Simulation summary

* Pd-Be compound Pd4Be3 (I4/mmm, No. 139): phonons alone in PBEsol, at 300 K electron MFP at 300 K 26.3 nm
* potassium beryllium fluoroborate (R-3c, No. 167): r2SCAN+rVV10 magnetization M 0.00 Bohr magnetons per atom